Q: What does DFT (PBEsol) give for a (110)-oriented slab of ZrTaRu (around 11 angstroms thick, outermost ruthenium swapped out for rhodium)?
A: The work function Φ is 4.1 eV.

Q: What does MGGAC give for the (001) IrBi2 surface (C2/m) (d_slab = 5.8 Å) (remark: doubtful: the cells may differ in a second way, such as a distortion that only some of them made, so their differences needn't come from the stated change)?
A: The work function Φ is 4.3 eV.

Task: estimate the BEEF-vdW result for the (11-20) SrIr2CuGa4 surface (R-3m) (d_slab = 10.6 Å).
Answer: work function Φ 4.2 eV

Q: What does GAM give for the (100) LaInO surface (P4/nmm) (d_slab = 10.1 Å)?
A: The work function Φ is 2.3 eV.

Task: estimate the DFT (PBEsol) result for a (10-10)-oriented slab of HfNbCSn (around 8 angstroms thick, outermost tin swapped out for germanium).
Answer: work function Φ 3.9 eV

Q: What does r2SCAN+rVV10 give for the (100) ordered Mg0.25Zn0.75O surface (Cmcm) (d_slab = 7.8 Å)?
A: The work function Φ is 6.0 eV.

Q: What does DFT (PBEsol) give for the (010) surface of La6C2N (C2/m) (5.5 Å film)?
A: The work function Φ is 2.6 eV.

Q: What does HSE06 hybrid DFT give for the (001) La2NiS surface (Cmcm) (d_slab = 8.2 Å)?
A: The work function Φ is 2.6 eV.

Q: What does DFT-LDA give for the (110) Fe2Ir surface (C2/m) (d_slab = 5.3 Å)?
A: The work function Φ is 4.4 eV.

Task: estimate the TM result for the (010) surface of Sc2ZrCoCu2Al3 (Amm2) (5.7 Å film).
Answer: work function Φ 3.3 eV

Task: estimate the AM05 result for the (110) Ba2ZnIn surface (Fm-3m) (d_slab = 5.8 Å).
Answer: work function Φ 1.1 eV

Q: What does DFT (PBEsol) give for a (11-20) film of MgScIr2Ga2 (about 9 Å thick)?
A: The work function Φ is 4.4 eV.

Task: estimate the r2SCAN meta-GGA result for the (11-20) Co3Pt3Ni surface (R3m) (d_slab = 5.3 Å).
Answer: work function Φ 4.8 eV

Q: What does r2SCAN meta-GGA give for the (110) TiNi4Al5 surface (P4/mmm) (d_slab = 8.1 Å)?
A: The work function Φ is 4.6 eV.

Task: estimate the DFT (PBEsol) result for the (100) Pd7Ni5 surface (C2/m) (d_slab = 10.9 Å).
Answer: work function Φ 5.1 eV

Task: estimate the HSE06 hybrid DFT result for a (100) film of IrSn4 (about 13 Å thick, with Ge for the outermost Sn).
Answer: work function Φ 4.5 eV

Task: estimate the DFT (PBEsol) result for the (110) Heusler TiCo2Sn surface (d_slab = 4.2 Å).
Answer: work function Φ 4.2 eV

Task: estimate the r2SCAN+rVV10 result for Ni incorporated on the Pt sublattice (Ni_Pt) in a sheet of PtPdTe3S (substitution level 1/4) (remark: doubtful).
Answer: work function Φ 4.5 eV

Q: What does DFT (PBEsol) give for the (10-11) Ag3Cu2 surface (R-3m) (d_slab = 12.0 Å)?
A: The work function Φ is 4.4 eV.

Task: estimate the HSE06 hybrid DFT result for the (100) SrAu3Sn2 surface (C2/m) (d_slab = 8.3 Å).
Answer: work function Φ 3.9 eV

Q: What does r2SCAN meta-GGA give for a (111) film of YbTl3 (about 8 Å thick)?
A: The work function Φ is 3.6 eV.

Task: estimate the r2SCAN+D3(BJ)-ATM result for a neutral Pt-on-Se antisite defect (Pt_Se) (site 2 of 3) in a sheet of PtTa2Se6 (27-atom simulation cell) (remark: doubtful).
Answer: work function Φ 4.8 eV

Task: estimate the r2SCAN meta-GGA result for the (010) surface of WCoPt (Imm2) (9.2 Å film).
Answer: work function Φ 4.8 eV

Task: estimate the GAM result for the (11-20) BeHfSi surface (P63/mmc) (d_slab = 9.2 Å).
Answer: work function Φ 4.6 eV

Q: What does DFT (PBEsol) give for the (110) Au2Ag7Ga2 surface (C2/m) (d_slab = 9.3 Å)?
A: The work function Φ is 4.6 eV.

Task: estimate the r2SCAN+rVV10 result for the (10-10) B8 aluminum phosphide surface (d_slab = 12.4 Å).
Answer: work function Φ 5.9 eV

Task: estimate the DFT (PBEsol) result for the (001) surface of Tl2HgSiSe4 (I-42m) (13.4 Å film).
Answer: work function Φ 5.5 eV

Task: estimate the HSE06 hybrid DFT result for the (001) EuIrSn2 surface (Cmcm) (d_slab = 15.0 Å).
Answer: work function Φ 4.0 eV

Q: What does optB88-vdW give for the (110) surface of Pd4SiP (I41/amd) (4.0 Å film)?
A: The work function Φ is 5.0 eV.

Q: What does HSE06 hybrid DFT give for the (100) MoPtNi2 surface (I4/mmm) (d_slab = 7.5 Å)?
A: The work function Φ is 5.0 eV.

Q: What does DFT-LDA give for a (0001)-oriented slab of MnIr2Al4 (roughly 13 angstroms thick, using the ordered phase's crystallographic axes)?
A: The work function Φ is 4.4 eV.

Q: What does r2SCAN meta-GGA give for the (11-20) Mn4NiAuN2 surface (P-6m2) (d_slab = 4.2 Å) (remark: doubtful)?
A: The work function Φ is 3.8 eV.